Calculated properties

MgPd/Ge (111) interface; r2SCAN; specific interface energy γ_i: 0.60 J m-2
CoSi on InAlAs2(110); r2SCAN; specific interface energy γ_i: 1.65 J m-2
Ti3Pt/N-terminated diamond (100) interface; r2SCAN; specific interface energy γ_i: 1.53 J m-2
HfNi2Ga/ZnO (000-1) interface; r2SCAN; specific interface energy γ_i: -2.23 J m-2
CoSi2/GaAs (100) interface; r2SCAN; specific interface energy γ_i: 1.58 J m-2
YAs on 6H-SiC(0001); r2SCAN; specific interface energy γ_i: 2.02 J m-2
PdTe2 on 4H-SiC(000-1); r2SCAN; specific interface energy γ_i: 1.25 J m-2
Rh/AlAs (110) interface; r2SCAN; specific interface energy γ_i: -0.13 J m-2
C49-TiSi2/AlGaN2 (0001) interface; r2SCAN; specific interface energy γ_i: 0.66 J m-2
TiSi2/AlN (0001) interface; r2SCAN; specific interface energy γ_i: 1.88 J m-2
ErH2/β-Ga2O3 (100) interface; r2SCAN; specific interface energy γ_i: -3.11 J m-2
Al/ZnTe (110) interface; r2SCAN; specific interface energy γ_i: 0.83 J m-2
MoNi3/ZnO (10-10) interface; r2SCAN; specific interface energy γ_i: 1.63 J m-2
TaSn2/InGaP2 (001) interface; r2SCAN; specific interface energy γ_i: 0.73 J m-2
Sc3CoC4/Ge (111) interface; r2SCAN; specific interface energy γ_i: 0.36 J m-2
InP3/6H-SiC (0001) interface; r2SCAN; specific interface energy γ_i: 1.68 J m-2
Yb3Ge5 on Si(111); r2SCAN; specific interface energy γ_i: 0.12 J m-2
YSb/AlN (10-10) interface; r2SCAN; specific interface energy γ_i: 1.99 J m-2
Ni2Si/Si (110) interface, with C segregated at the interface; r2SCAN; specific interface energy γ_i: 1.23 J m-2
Be5Au/ZnO (000-1) interface; r2SCAN; specific interface energy γ_i: -3.48 J m-2
TaPd2/Ge (111) interface; r2SCAN; specific interface energy γ_i: 0.13 J m-2
C49-TiSi2/Si (110) interface, with Pt segregated at the interface; r2SCAN; specific interface energy γ_i: 0.69 J m-2
NiSi on Si(110), with segregated Be; r2SCAN; specific interface energy γ_i: 1.26 J m-2
Ni3Ge/3C-SiC (100) interface; r2SCAN; specific interface energy γ_i: 1.47 J m-2